First-principles data

Compound & Space group & System & Functional & Remark & Result & lab value \\
\hline
Mg$_{4}$HfSiO$_{8}$ & P3m1 & - & HSE06 & - & onset of strong absorption (10 per μm) 7.449 eV; reflectance at 589 nm 6.579 %; refractive index at 589 nm 1.690; extinction coefficient at 589 nm 0.000; refractive index at 193 nm 1.957; extinction coefficient at 193 nm 0.043 & - \\
LiBa$_{4}$Bi$_{3}$O$_{12}$ & Im$\bar{3}$m & - & DD-r²SCANH & - & onset of strong absorption (10 per μm) 3.623 eV; reflectance at 589 nm 13.36 %; refractive index at 589 nm 2.152; extinction coefficient at 589 nm 0.000; refractive index at 193 nm 2.157; extinction coefficient at 193 nm 0.472 & - \\
InCdGaF$_{6}$ & P312 & - & PBEsol & - & onset of strong absorption (10 per μm) 3.220 eV; reflectance at 589 nm 9.046 %; refractive index at 589 nm 1.860; extinction coefficient at 589 nm 0.000; refractive index at 193 nm 1.567; extinction coefficient at 193 nm 0.871 & - \\
AsAlNSb & P3m1 & - & BEEF-vdW & - & onset of strong absorption (10 per μm) 0.991 eV; reflectance at 589 nm 43.88 %; extinction coefficient at 589 nm 2.237; refractive index at 193 nm 1.167; extinction coefficient at 193 nm 2.200 & - \\
Pb3MoO6 & C2/m & -2% biaxial strain in the (001) plane & HSE12s & - & onset of strong absorption (10 per μm) 3.152 eV; reflectance at 589 nm 22.67 %; refractive index at 589 nm 2.818; extinction coefficient at 589 nm 0.000; refractive index at 193 nm 2.067; extinction coefficient at 193 nm 1.476 & - \\
MgAl$_{2}$O$_{4}$ spinel & Fd$\bar{3}$m & uniaxial strain ε = +0.75% along [111] & r²SCAN & doubtful: the k-mesh, or the interpolation on it, may be too coarse & onset of strong absorption (10 per μm) 6.620 eV & - \\
Ba$_{2}$AgLiTe$_{2}$F$_{2}$ & P$\bar{4}$m2 & - & DD-RSH-CAM & - & onset of strong absorption (10 per μm) 4.063 eV; reflectance at 589 nm 15.59 %; refractive index at 589 nm 2.305; extinction coefficient at 589 nm 0.000; refractive index at 193 nm 1.771; extinction coefficient at 193 nm 2.068 & - \\
Ca2GeSe4 & Cmmm & on the lattice of Ca2SnSe4 & HSEsol & - & onset of strong absorption (10 per μm) 1.922 eV; reflectance at 589 nm 20.85 %; refractive index at 589 nm 2.514; extinction coefficient at 589 nm 0.598; refractive index at 193 nm 2.162; extinction coefficient at 193 nm 1.989 & - \\
InAl$_{5}$SbAs$_{5}$ & P3m1 & 2 GPa & PBEsol & - & onset of strong absorption (10 per μm) 2.487 eV; reflectance at 589 nm 35.64 %; refractive index at 589 nm 3.951; extinction coefficient at 589 nm 0.207; refractive index at 193 nm 1.095; extinction coefficient at 193 nm 2.550 & - \\
orthorhombic AgAlO$_{2}$ & - & uniaxial strain ε = +1.5% along [010] & HSE06 & - & onset of strong absorption (10 per μm) 4.978 eV; reflectance at 589 nm 9.356 %; refractive index at 589 nm 1.881; extinction coefficient at 589 nm 0.000; refractive index at 193 nm 2.102; extinction coefficient at 193 nm 0.498 & - \\
As4Se2S3 & C2/c & -3.6% uniaxial strain along [100], other dimensions held & rev-vdW-DF2 & - & onset of strong absorption (10 per μm) 1.367 eV; reflectance at 589 nm 43.39 %; refractive index at 589 nm 4.076; refractive index at 193 nm 1.536; extinction coefficient at 193 nm 1.856 & - \\
CsAgCdTe$_{2}$ & I$\bar{4}$m2 & - & HSE06 & - & onset of strong absorption (10 per μm) 3.118 eV; reflectance at 589 nm 22.32 %; refractive index at 589 nm 2.783; extinction coefficient at 589 nm 0.135; refractive index at 193 nm 1.623; extinction coefficient at 193 nm 2.124 & - \\
CaH2 & P42/mnm & - & B3PW91 & - & onset of strong absorption (10 per μm) 5.425 eV; reflectance at 589 nm 7.179 %; refractive index at 589 nm 1.732; extinction coefficient at 589 nm 0.000; refractive index at 193 nm 1.761; extinction coefficient at 193 nm 1.174 & - \\
Pb$_{2}$ZrSnO$_{6}$ & P4/mmm & - & TASK & - & onset of strong absorption (10 per μm) 4.814 eV; reflectance at 589 nm 14.80 %; refractive index at 589 nm 2.251; extinction coefficient at 589 nm 0.000; refractive index at 193 nm 2.328; extinction coefficient at 193 nm 1.252 & - \\
ordered Cs$_{0.25}$Rb$_{0.25}$K$_{0.5}$SrBi & I4mm & under biaxial strain of +0.8% in the (001) plane & PBEsol & - & onset of strong absorption (10 per μm) 1.684 eV; reflectance at 589 nm 36.62 %; refractive index at 589 nm 3.732; extinction coefficient at 589 nm 1.078; refractive index at 193 nm 0.730; extinction coefficient at 193 nm 0.974 & - \\
MgTe & F-43m & -4.5% uniaxial strain along [111], other dimensions held & TASK & - & onset of strong absorption (10 per μm) 5.486 eV; reflectance at 589 nm 12.31 %; refractive index at 589 nm 2.081; extinction coefficient at 589 nm 0.000; refractive index at 193 nm 3.472; extinction coefficient at 193 nm 1.946 & - \\
tetragonal CaWO$_{4}$ & - & - & Hartree-Fock & - & onset of strong absorption (10 per μm) 14.24 eV; reflectance at 589 nm 5.697 %; refractive index at 589 nm 1.627; extinction coefficient at 589 nm 0.000; refractive index at 193 nm 1.684; extinction coefficient at 193 nm 0.000 & refractive index = 1.92 (at 430 nm) \\
chalcopyrite MgSiAs2 & I-42d & +0.75% shear strain between [100] and [001] & HSE06 & - & onset of strong absorption (10 per μm) 3.014 eV; reflectance at 589 nm 27.14 %; refractive index at 589 nm 3.175; extinction coefficient at 589 nm 0.001; refractive index at 193 nm 1.842; extinction coefficient at 193 nm 2.545 & - \\
Mg4ZnHgAs4 & P3m1 & -4.5% uniaxial strain along [0001] & LDA & - & onset of strong absorption (10 per μm) 1.326 eV; reflectance at 589 nm 44.23 %; refractive index at 589 nm 4.566; extinction coefficient at 589 nm 1.329; refractive index at 193 nm 0.915; extinction coefficient at 193 nm 2.473 & - \\
La2MoO6 & I-42m & at 6 GPa & r²SCANh & - & onset of strong absorption (10 per μm) 5.293 eV; reflectance at 589 nm 12.23 %; refractive index at 589 nm 2.076; extinction coefficient at 589 nm 0.000; refractive index at 193 nm 2.117; extinction coefficient at 193 nm 0.557 & - \\
ZrS$_{2}$ & P$\bar{6}$m2 & - & rev-vdW-DF2 & - & onset of strong absorption (10 per μm) 1.042 eV; reflectance at 589 nm 23.95 %; refractive index at 589 nm 2.551; extinction coefficient at 589 nm 0.898; refractive index at 193 nm 1.981; extinction coefficient at 193 nm 1.964 & ZrS2 (P-3m1): refractive index = 3.14 (in the basal plane) \\
MgAl2GeO6 & P-3m1 & - & B3PW91 & - & onset of strong absorption (10 per μm) 6.549 eV; reflectance at 589 nm 6.822 %; refractive index at 589 nm 1.706; extinction coefficient at 589 nm 0.028; refractive index at 193 nm 1.957; extinction coefficient at 193 nm 0.112 & - \\
MgMoN$_{2}$ & P6$_{3}$mc & - & r²SCAN & - & onset of strong absorption (10 per μm) 1.751 eV; reflectance at 589 nm 38.78 %; refractive index at 589 nm 4.120; extinction coefficient at 589 nm 0.839; refractive index at 193 nm 2.190; extinction coefficient at 193 nm 2.424 & - \\
Mg$_{3}$BN$_{3}$ & P4/mmm & under biaxial strain of +2% in the (001) plane & mBJ & - & onset of strong absorption (10 per μm) 4.391 eV; reflectance at 589 nm 11.76 %; refractive index at 589 nm 2.043; extinction coefficient at 589 nm 0.030; refractive index at 193 nm 2.321; extinction coefficient at 193 nm 0.569 & - \\